{"formula": "Sc₄As₃Se", "sg": "Pm3̄m, cubic", "xc": "HSEsol", "B_0 [GPa]": 99}